Computed values

compound, symmetry, functional, remark, result
YCaH₃F, R3m, r²SCAN, -, maximum on-site magnetic moment 0.07 Bohr magnetons; magnetisation μ_0M 0.07 T; Fermi-level spin polarization magnitude 44 %
RuCeSi, P4/nmm, r²SCAN, the magnetic order is undecided, maximum on-site magnetic moment 0.97 Bohr magnetons; magnetisation μ_0M 0.24 T; Fermi-level spin polarization magnitude 23 %; ferromagnetic stabilization energy relative to the lowest competing magnetic order 2 meV per magnetic atom
OsCePN, P4/nmm, r²SCAN, the magnetic order is undecided, maximum on-site magnetic moment 0.68 Bohr magnetons; magnetisation μ_0M 0.00 T; Fermi-level spin polarization magnitude 0.0 %; ferromagnetic stabilization energy relative to the lowest competing magnetic order -1 meV per magnetic atom
SrYbRh4, F-43m, r²SCAN, the magnetic order is undecided, maximum on-site magnetic moment 0.36 Bohr magnetons; magnetisation μ_0M 0.00 T; Fermi-level spin polarization magnitude 0.0 %; ferromagnetic stabilization energy relative to the lowest competing magnetic order -0.6 meV per magnetic atom
FeCeB₄, Cmmm, r²SCAN, -, maximum on-site magnetic moment 1.87 Bohr magnetons; magnetisation μ_0M 0.00 T; Fermi-level spin polarization magnitude 0.0 %; ferromagnetic stabilization energy relative to the lowest competing magnetic order -6 meV per magnetic atom
Al4CrO5(OH)5, Pnma, r2SCAN+rVV10, the magnetic order is undecided, maximum on-site magnetic moment 2.39 Bohr magnetons; magnetisation μ_0M 0.00 T; ferromagnetic stabilization energy relative to the lowest competing magnetic order -1 meV per magnetic atom
FeCo₂LiO₄, I-42m, r²SCAN, -, maximum on-site magnetic moment 3.51 Bohr magnetons; magnetisation μ_0M 0.13 T; ferromagnetic stabilization energy relative to the lowest competing magnetic order -202 meV per magnetic atom
Au₃V₈Li₂H₇, I-4m2, PBEsol, the magnetic order is undecided, maximum on-site magnetic moment 0.73 Bohr magnetons; magnetisation μ_0M 0.00 T; Fermi-level spin polarization magnitude 0.0 %; ferromagnetic stabilization energy relative to the lowest competing magnetic order -2 meV per magnetic atom